crystal & space group & case & method & calculated band gap [eV] & experiment \\
\hline
BeP2Si & R3m, no. 160 & - & HSE06 & 0.87 & - \\
Ga4S3Se & Cm, no. 8 & ultrathin sheet, 1 ML & PBE+D3(BJ) & 2.27 & - \\
CaO3Ru & I4/mcm, no. 140 & - & LDA & 0.00 & CaO3Ru (Pnma): band gap = 0 eV (a metal, no gap) \\
(10-10) 2H-CSi surface & P63mc, no. 186 & 5.4-Å-thick slab passivated with hydrogen & RPBE & 3.49 & bulk CSi (2H, P63mc): band gap = 3.3 eV \\